Calculated properties

TASK on r2SCAN+rVV10 geometries run on a shorted capacitor of wurtzite Al0.67Sc0.33N (0001) on Mo(110) and under W(110), 8 cation planes thick, ordered alloy with zigzag chains of the rarer cation, bcc Mo and bcc W strained to fit the film, abrupt single-domain model (remark: not checked against measurements; such voltages were far off in lab checks, mostly with the wrong sign) finished: built-in bias Vbi (TE minus BE electron barrier, D = 0) = -0.01 V
r2SCAN+rVV10 run on ferroelectric o-phase (Pca21) Hf₀.₅Zr₀.₅O₂ (001) layer between two grounded Ti-terminated TiN (111) contacts, 8 cation planes thick, ordered alloy, rock-salt TiN strained to fit the film, abrupt single-domain model, polarization counted from cubic fluorite, with Al in place of the metal of the electrode's first plane at its top interface (remark: not checked against measurements; electrons in the film probably pin an interface's barrier; such voltages were far off in lab checks, mostly with the wrong sign) finished: built-in bias Vbi (TE minus BE electron barrier, D = 0) = -0.16 V
r2SCAN+rVV10 run on (0001)-oriented wurtzite AlN between short-circuited titanium-terminated TiN(111) electrodes, 8 cation planes thick, rock-salt TiN strained to fit the film, abrupt single-domain model, with 1/3 N added for each outermost cation at its top interface (remark: not checked against measurements; such voltages were far off in lab checks, mostly with the wrong sign) finished: built-in bias Vbi (TE minus BE electron barrier, D = 0) = 0.68 V
r2SCAN+rVV10 run on short-circuited Rh/o-Hf₀.₅Zr₀.₅O₂/Rh heterostructure (polar Pca2_1 phase, all layers (111)-oriented), 6 cation planes thick, ordered alloy, fcc Rh strained to fit the film, abrupt single-domain model, polarization counted from cubic fluorite, with 1/2 O added and 1/2 H added for each outermost cation at its top interface (remark: not checked against measurements; such voltages were far off in lab checks, mostly with the wrong sign) finished: built-in bias Vbi (TE minus BE electron barrier, D = 0) = 0.21 V
RPBE on r2SCAN+rVV10 geometries run on wurtzite Al₀.₆₇Sc₀.₃₃N(0001) film sandwiched between two Mo(110) electrodes under short-circuit boundary conditions, 8 cation planes thick, ordered alloy with zigzag chains of the rarer cation, bcc Mo strained to fit the film, abrupt single-domain model, with 1/3 H added for each outermost cation at its top interface (remark: not checked against measurements; such voltages were far off in lab checks, mostly with the wrong sign) finished: built-in bias Vbi (TE minus BE electron barrier, D = 0) = 0.00 V
LDA on r2SCAN+rVV10 geometries run on (001)-oriented polar orthorhombic Hf₀.₅Zr₀.₅O₂ (space group Pca2_1) between short-circuited (110)-oriented molybdenum electrodes, 8 cation planes thick, ordered alloy, bcc Mo strained to fit the film, abrupt single-domain model, polarization counted from cubic fluorite, with 1/6 O removed for each outermost cation at its top interface (remark: not checked against measurements; such voltages were far off in lab checks, mostly with the wrong sign) finished: built-in bias Vbi (TE minus BE electron barrier, D = 0) = 0.08 V
RPBE on r2SCAN+rVV10 geometries run on wurtzite-structured AlN(0001) thin film with ruthenium (0001) top and bottom electrodes shorted together, 8 cation planes thick, hcp Ru strained to fit the film, abrupt single-domain model, with 1 N added for each outermost cation at its top interface (remark: not checked against measurements; such voltages were far off in lab checks, mostly with the wrong sign) finished: built-in bias Vbi (TE minus BE electron barrier, D = 0) = 0.08 V
r2SCAN+rVV10 run on (001)-oriented polar orthorhombic HfO₂ (space group Pca2_1) between short-circuited (110)-oriented tungsten electrodes, 8 cation planes thick, bcc W strained to fit the film, abrupt single-domain model, polarization counted from cubic fluorite, with 1/2 O added for each outermost cation at its top interface (remark: not checked against measurements; such voltages were far off in lab checks, mostly with the wrong sign) finished: built-in bias Vbi (TE minus BE electron barrier, D = 0) = 0.00 V
r2SCAN+rVV10 run on (111)-oriented polar orthorhombic Hf₀.₅Zr₀.₅O₂ (space group Pca2_1) between short-circuited (0001)-oriented ruthenium electrodes, 6 cation planes thick, ordered alloy, hcp Ru strained to fit the film, single domain, polarization counted from cubic fluorite, with Ga in place of all the outermost cations and 1/2 O removed for each outermost cation at its top interface (remark: not checked against measurements; an interface reacted; such voltages were far off in lab checks, mostly with the wrong sign) finished: built-in bias Vbi (TE minus BE electron barrier, D = 0) = 0.45 V
LDA on r2SCAN+rVV10 geometries run on short-circuited Al(001)/PbTiO₃(001)/Al(001) capacitor with a tetragonal P4mm film, N = 16 cation planes, terminations TiO₂ (bottom) and PbO (top), Al electrodes, fcc, in-plane lattice set by the film, sharp interfaces, single domain (remark: not checked against measurements; carriers spilled into the film in r2SCAN+rVV10, so barriers and fields reflect a pinned band edge, not the interface; an electrode reconstructed; sensitive to the k-mesh; such voltages were far off in lab checks, mostly with the wrong sign) finished: built-in bias Vbi (TE minus BE electron barrier, D = 0) = 0.56 V
LDA on r2SCAN+rVV10 geometries run on MFM capacitor at 0 V (ferroelectric: Pca21 Hf₀.₅Zr₀.₅O₂ (001), both electrodes: Si-terminated CoSi₂ (001)), 8 cation planes thick, ordered alloy, fluorite-type CoSi2 strained to fit the film, abrupt single-domain model, polarization counted from cubic fluorite, with 1/2 H added for each outermost cation at its top interface (remark: not checked against measurements; the electrode is strained by up to 5.1%; such voltages were far off in lab checks, mostly with the wrong sign) finished: built-in bias Vbi (TE minus BE electron barrier, D = 0) = -0.27 V
TASK on r2SCAN+rVV10 geometries run on shorted capacitor of wurtzite Al0.67Sc0.33N (0001) on Pt(111) and under Zr-ended ZrN(111), 8 cation planes thick, ordered alloy with zigzag chains of the rarer cation, fcc Pt and rock-salt ZrN strained to fit the film, abrupt single-domain model (remark: not checked against measurements; such voltages were far off in lab checks, mostly with the wrong sign) finished: built-in bias Vbi (TE minus BE electron barrier, D = 0) = -1.46 V